First-principles data

When a substitutional nitrogen impurity (N_O) in low-density (4.75 g cm⁻³) amorphous InGaZnO4 (at an O site originally bonded to Ga at 1.83 Å, In at 2.10 Å, In at 2.21 Å) is calculated with HSE (remark: a learned potential made the glass; not checked against measurements, and a related check on crystals missed; a single hole may be bound too weakly; one site in one model), the correlation energy U including structural relaxation is 1.17 eV.